{"compound": "Al2Ga6N5P3", "space_group": "Pm", "system": "Ge_{P} (site 1 of 3), 1-in-6 replacement", "method": "TM", "remark": "doubtful: it includes the strain energy of another functional's geometry", "ΔE_sub [eV]": 1.4}
{"compound": "Ag2CuIn4", "space_group": "C2/m", "system": "(110) surface, film 12.2 angstroms in thickness", "method": "HSE12s", "remark": "doubtful", "N(E) within ~0.2 eV of EF [states/eV per atom]": 0.377}
{"compound": "AlSiO3", "space_group": "P-31m", "method": "Hartree-Fock", "cell volume per atom [Å3/atom]": 11}
{"compound": "CaRhGeSi2", "space_group": "I4mm", "method": "rMS-RPBEl", "N(E) within ~0.4 eV of EF [states/eV per atom]": 0.364}
{"compound": "fluorite-type PtSn2", "space_group": "Fm-3m", "system": "Zr substituting for Sn, 1 in 16", "method": "rMS-RPBEl", "N(E) within ~0.4 eV of EF [states/eV per atom]": 0.355}
{"compound": "O3PbZr", "space_group": "R-3", "method": "r2SCAN", "formation enthalpy [eV/atom]": -2.7}
{"compound": "Mo6Ta", "space_group": "R-3", "method": "r2SCAN+rVV10+SOC", "N(E) within ~0.4 eV of EF [states/eV per atom]": 0.509}
{"compound": "Fe2GeLa2Si", "space_group": "P4mm", "system": "Al_{Si}, 1-in-4 replacement", "method": "r2SCAN", "N(E) within ~0.4 eV of EF [states/eV per atom]": 0.852}
{"compound": "Cu5NiPt", "space_group": "P1", "method": "PBEsol", "N(E) within ~0.4 eV of EF [states/eV per atom]": 0.547, "PtNi6–PtCu6 mixing energy (R-3 endmembers as reference) [meV/atom]": 5.503}
{"compound": "LuS2Tl", "space_group": "R-3m", "system": "(11-20) surface, film 5.8 angstroms in thickness", "method": "GAM", "EA [eV]": 3.0}
{"compound": "Cu4Ge4Ta5", "space_group": "P-1", "system": "Nb_{Ta} (11-fold site), 1-in-10 replacement", "method": "r2SCAN-L", "N(E) within ~0.4 eV of EF [states/eV per atom]": 0.300}
{"compound": "Ta4CN", "space_group": "C2/m", "system": "(010) surface, 6.2 Å film", "method": "HSE06", "N(E) within ~0.2 eV of EF [states/eV per atom]": 0.562}
{"compound": "TiAlV2C4", "space_group": "C2/m", "method": "LDA", "N(E) within ~0.2 eV of EF [states/eV per atom]": 0.311}
{"compound": "Cl2INa", "space_group": "P63/mmc", "method": "r2SCAN+rVV10", "calculated bandgap [eV]": 1.8}
{"compound": "Ti5Ni3", "space_group": "P4/mmm", "system": "(110) surface, 4.2 Å film", "method": "HSE06", "calculated bandgap [eV]": 0.0}
{"compound": "BiMg2O6P", "space_group": "Cmcm", "method": "DD-r2SCANH", "calculated widest DOS gap near the Fermi level EF [eV]": 6.537, "calculated E_gap (HOMO-LUMO) [eV]": 6.537}
{"compound": "NiAu2In", "system": "(100) film, about 8 Å thick ({110} on the underlying tetragonal axes), with Ag for the outermost In", "method": "PBEsol", "mean nearest-neighbour (NN) spacing [Å]": 2.714, "thickness between the outermost atoms [Å]": 6.126, "nearest-neighbor distance between a substituted site and the rest of the film [Å]": 2.785}
{"compound": "ordered Nb0.75Ta0.25", "space_group": "Fmmm", "method": "LDA", "N(E) within ~0.4 eV of EF [states/eV per atom]": 1.419}
{"compound": "LiRh4Sn7", "space_group": "Imma", "system": "large pair separation", "method": "r2SCAN", "shortest Li–Li distance [Å]": 4.756}
{"compound": "Ti3Fe5RuSiGe2", "space_group": "Cm", "method": "r2SCAN", "cell volume per atom [Å3/atom]": 12}
{"compound": "Co3GeNiSi", "space_group": "Pmn21", "method": "LDA", "N(E) within ~0.4 eV of EF [states/eV per atom]": 0.971, "spin polarisation near the Fermi level [%]": -14.83, "largest on-site spin moment [μ_B]": 0.398}
{"compound": "Al4SiSr2Zn3", "space_group": "P-4m2", "system": "neutral H_{i}, 30-site supercell", "method": "AM05", "N(E) within ~0.4 eV of EF [states/eV per atom]": 0.304}
{"compound": "Rh2AgSn4", "space_group": "R-3m", "system": "(10-11) surface, 10.9 Å film", "method": "LDA", "work function Φ [eV]": 4.5}
{"compound": "SrZrPd2", "space_group": "P4/mmm", "system": "(110) surface, 4.8 Å film", "method": "r2SCAN+SOC", "remark": "doubtful: it includes the strain energy of another functional's geometry", "specific surface energy [J/m2]": 0.9}
{"compound": "SSe3TeZn5", "space_group": "R3m", "system": "(11-20) surface, film 4.0 angstroms in thickness", "method": "PBEsol", "EA [eV]": 3.2}
{"compound": "ScZn2Ge", "space_group": "P4/mmm", "system": "neutral Sc-on-Ge antisite, 32-atom cell", "method": "r2SCAN", "average displacement of first-nearest-neighbor atoms away from the defect site [Å]": 0.012, "greatest distance moved by any host atom [Å]": 0.107}
{"compound": "CrKO8S2", "space_group": "P-3", "system": "F_{O} (4-fold site), 1-in-24 replacement", "method": "r2SCAN", "total spin magnetic moment of the cell [μ_B]": 10, "largest on-site spin moment [μ_B]": 2.828}
{"compound": "O4TiV", "space_group": "Imm2", "system": "(010) surface, film 7.5 angstroms in thickness", "method": "HSE06", "net magnetic moment μ [Bohr magnetons per atom]": 0.2}
{"compound": "Nb3Ti4", "space_group": "P21/m", "system": "neutral V_{Ti} (site 2 of 4), 28-site supercell", "method": "r2SCAN", "average displacement of first-nearest-neighbor atoms away from the defect site [Å]": -0.112, "greatest distance moved by any host atom [Å]": 0.711}
{"compound": "SrSn5Te6", "space_group": "C2/m", "system": "(010) surface, 20.2 Å film", "method": "r2SCAN+rVV10", "remark": "doubtful: it includes the strain energy of another functional's geometry", "specific surface energy [J/m2]": 0.5}
{"compound": "V6MoAl", "space_group": "Pm-3", "system": "neutral Mo vacancy, 32-atom cell", "method": "r2SCAN", "N(E) within ~0.4 eV of EF [states/eV per atom]": 1.124}
{"compound": "Cr2O3", "space_group": "Immm", "system": "(010) surface, film 5.8 angstroms in thickness", "method": "HSE06", "remark": "not the ground state", "ionization potential [eV]": 5.6}